Simulation summary

formula	symmetry	method	density of states at the Fermi energy [per eV per atom]
BaGaSrZn	F4̄3m, No. 216	DFT (r2SCAN)	0.89
Sr2IrCu	R3m	r2SCAN+rVV10	0.51
Rh₂RuSc₄	R3̄m, No. 166	DFT (r2SCAN)	0.56
HoRuSi	Pnma, No. 62	DFT (r2SCAN)	0.74
Sr2MnSbSe5	Cmc21	r2SCAN+rVV10	0.36
CsMnS₃Zr	Cmcm, No. 63	r2SCAN+rVV10	0.22
CaSb₂Sn	I4/mcm, No. 140	r2SCAN+rVV10	0.21
BiNbZr₂	P4/mmm, No. 123	DFT (r2SCAN)	0.58
Au₆Ge₃Sr₂	P6̄2m, No. 189	DFT (r2SCAN)	0.42
La₂Ru₂Zn₁₅	R3̄m, No. 166	DFT (r2SCAN)	0.28
CuSb₂Zn	Amm2, No. 38	DFT (r2SCAN)	0.29
Mg₁₇Ru₄Y₂	I4̄2m, No. 121	DFT (r2SCAN)	0.51